{"compound": "amorphous In-Zn mixed oxide with a molar In-to-Zn ratio of 1:3", "system": "Zn atom (bonded to 4 O at 1.91 to 2.06 Å) (the higher in coupling of 2 such), defect-free, melt-quenched sample 4", "method": "r2SCAN with semicore states", "remark": "such values missed their lab check; a learned potential made the glass", "⁶⁷Zn NMR quadrupolar coupling parameter C_Q [MHz]": 18.3}
{"compound": "amorphous multicomponent oxide with In, Ga and Zn cations in a mole ratio of 4:2:3", "system": "Zn atom (bonded to 4 O; 2.60 Å from the defect) at interstitial H (charge -1; as a hydroxyl; nearest metals Zn at 2.3 Å, Ga at 2.3 Å, Zn at 2.6 Å, Zn at 2.7 Å and In at 2.7 Å)", "method": "HSE06 on r2SCAN geometries", "remark": "such values missed their lab check; a learned potential made the glass; metals trap two of the electrons, and in HSE06 such forms are almost never as stable as charge +1", "⁶⁷Zn NMR quadrupolar coupling parameter C_Q [MHz]": -26.8}
{"compound": "amorphous In-Zn mixed oxide with a molar In-to-Zn ratio of 2:1", "system": "Zn atom (bonded to 4 O at 1.93 to 2.01 Å), defect-free, melt-quenched sample 1", "method": "HSE06 on r2SCAN geometries", "remark": "such values missed their lab check; a learned potential made the glass; the sign means little, as η is near 1", "⁶⁷Zn NMR quadrupolar coupling parameter C_Q [MHz]": -19.3}
{"compound": "amorphous In-Zn mixed oxide with a molar In-to-Zn ratio of 1:5", "system": "Zn atom (bonded to 4 O at 1.93 to 2.03 Å), defect-free, melt-quenched sample 1", "method": "LAK on r2SCAN geometries", "remark": "such values missed their lab check; a learned potential made the glass", "⁶⁷Zn NMR quadrupolar coupling parameter C_Q [MHz]": 24.4}
{"compound": "amorphous InGaZnO4 (cooled at 270 K/ps)", "system": "Zn atom (bonded to 5 O; 2.54 Å from the defect) at an O vacancy holding two H (charge +2; as one H on metal and a hydroxyl; the missing O was bonded to 2 Ga and 1 Zn; nearest metals Ga at 1.8 Å, Zn at 1.9 Å, Ga at 2.4 Å, In at 2.8 Å and Zn at 3.6 Å)", "method": "r²SCAN", "remark": "such values missed their lab check; a learned potential made the glass; includes a lasting rearrangement of the glass", "⁶⁷Zn NMR quadrupolar coupling parameter C_Q [MHz]": -12.8, "quadrupolar asymmetry parameter ηQ": 0.26}
{"compound": "amorphous In-Ga-Zn oxide (In:Ga:Zn = 5:1:3)", "system": "Zn atom (bonded to 4 O and 1 H; to 4 O without the defect; 1.76 Å from the defect) at interstitial H (charge -1; as H on metal; nearest metals Zn at 1.7 Å, Zn at 1.8 Å, Zn at 1.9 Å, In at 3.3 Å and In at 3.3 Å)", "method": "HSE06 on r2SCAN geometries", "remark": "such values missed their lab check; a learned potential made the glass; usually not the lowest form at this charge", "⁶⁷Zn NMR quadrupolar coupling parameter C_Q [MHz]": 13.6}
{"compound": "amorphous multicomponent oxide with In, Ga and Zn cations in a mole ratio of 1:1:2", "system": "Zn atom (bonded to 4 O; 3.92 Å from the defect) at an O vacancy (charge +2; the missing O was bonded to 2 In and 2 Zn; nearest metals In at 2.0 Å, Zn at 2.4 Å, In at 2.5 Å, Zn at 3.2 Å and Zn at 3.3 Å)", "method": "LAK on r2SCAN geometries", "remark": "such values missed their lab check; a learned potential made the glass; includes a lasting rearrangement of the glass", "⁶⁷Zn NMR quadrupolar coupling parameter C_Q [MHz]": -32.4}
{"compound": "amorphous multicomponent oxide with In, Ga and Zn cations in a mole ratio of 4:1:1", "system": "Zn atom (bonded to 5 O; 3.77 Å from the defect) at an O vacancy holding one H (charge -1; as H on metal; the missing O was bonded to 3 In and 1 Zn; nearest metals Ga at 1.7 Å, In at 1.7 Å, In at 2.5 Å, In at 2.9 Å and Zn at 3.2 Å)", "method": "r²SCAN", "remark": "such values missed their lab check; a learned potential made the glass; metals trap two of the electrons, and in HSE06 such forms are almost never as stable as charge +1", "⁶⁷Zn NMR quadrupolar coupling parameter C_Q [MHz]": 14.2, "quadrupolar asymmetry parameter ηQ": 0.70}
{"compound": "amorphous In-Zn mixed oxide with a molar In-to-Zn ratio of 1:2", "system": "Zn atom (bonded to 4 O; 3.48 Å from the defect) at an O vacancy (charge 0; the missing O was bonded to 2 In and 2 Zn; nearest metals In at 2.0 Å, Zn at 2.0 Å, Zn at 2.1 Å, In at 2.4 Å and Zn at 3.4 Å)", "method": "LAK on r2SCAN geometries", "remark": "such values missed their lab check; a learned potential made the glass; it may ionize in a larger cell", "⁶⁷Zn NMR quadrupolar coupling parameter C_Q [MHz]": 22.7}
{"compound": "amorphous Ga-Zn oxide (Ga:Zn = 2:1)", "system": "Zn atom (bonded to 4 O at 1.90 to 2.08 Å), defect-free, quenched sample 1", "method": "r2SCAN with semicore states", "remark": "such values missed their lab check; a learned potential made the glass", "⁶⁷Zn NMR quadrupolar coupling parameter C_Q [MHz]": -16.7}
{"compound": "amorphous In-Ga-Zn oxide (In:Ga:Zn = 1:3:6)", "system": "Zn atom (bonded to 4 O; 3.67 Å from the defect) at an O vacancy holding two H (charge +2; as one H on metal and a hydroxyl; the missing O was bonded to 1 Ga and 3 Zn; nearest metals Ga at 1.8 Å, Zn at 2.1 Å, Zn at 2.3 Å, Zn at 2.8 Å and Zn at 3.3 Å)", "method": "HSE06 on r2SCAN geometries", "remark": "such values missed their lab check; a learned potential made the glass; the structure isn't a minimum in HSE06", "⁶⁷Zn NMR quadrupolar coupling parameter C_Q [MHz]": 17.4}
{"compound": "amorphous Ga-Zn oxide (Ga:Zn = 1:5)", "system": "Zn atom (bonded to 4 O; 3.59 Å from the defect) at an O vacancy (charge +2; the missing O was bonded to 1 Ga and 3 Zn; nearest metals Zn at 2.1 Å, Zn at 2.2 Å, Zn at 2.3 Å, Ga at 2.4 Å and Zn at 3.5 Å)", "method": "LAK on r2SCAN geometries", "remark": "such values missed their lab check; a learned potential made the glass; includes a lasting rearrangement of the glass; the sign means little, as η is near 1", "⁶⁷Zn NMR quadrupolar coupling parameter C_Q [MHz]": -23.6}
{"compound": "amorphous Ga-Zn mixed oxide with a molar Ga-to-Zn ratio of 1:2", "system": "Zn atom (bonded to 4 O at 1.96 to 2.12 Å), defect-free, melt-quenched sample 1", "method": "LAK on r2SCAN geometries", "remark": "such values missed their lab check; a learned potential made the glass", "⁶⁷Zn NMR quadrupolar coupling parameter C_Q [MHz]": 5.1}
{"compound": "amorphous multicomponent oxide with In, Ga and Zn cations in a mole ratio of 1:3:2", "system": "Zn atom (bonded to 4 O at 1.94 to 2.06 Å), defect-free, melt-quenched sample 7", "method": "r²SCAN", "remark": "such values missed their lab check; a learned potential made the glass", "⁶⁷Zn NMR quadrupolar coupling parameter C_Q [MHz]": 21.9, "quadrupolar asymmetry parameter ηQ": 0.66}
{"compound": "amorphous multicomponent oxide with In, Ga and Zn cations in a mole ratio of 2:3:1", "system": "Zn atom (bonded to 5 O; 2.51 Å from the defect) at interstitial H (charge -1; as a hydroxyl; nearest metals Zn at 2.5 Å, Ga at 2.5 Å, Ga at 2.6 Å, Ga at 2.8 Å and Ga at 3.2 Å)", "method": "r²SCAN", "remark": "such values missed their lab check; a learned potential made the glass; metals trap two of the electrons, and in HSE06 such forms are almost never as stable as charge +1", "⁶⁷Zn NMR quadrupolar coupling parameter C_Q [MHz]": 5.1, "quadrupolar asymmetry parameter ηQ": 0.83}
{"compound": "amorphous multicomponent oxide with In, Ga and Zn cations in a mole ratio of 2:2:1", "system": "Zn atom (bonded to 4 O; 3.98 Å from the defect) at interstitial H (charge +1; as a hydroxyl; nearest metals Ga at 2.5 Å, In at 2.7 Å, Ga at 2.8 Å, Zn at 2.8 Å and In at 2.9 Å)", "method": "r²SCAN", "remark": "such values missed their lab check; a learned potential made the glass", "⁶⁷Zn NMR quadrupolar coupling parameter C_Q [MHz]": -14.6, "quadrupolar asymmetry parameter ηQ": 0.69}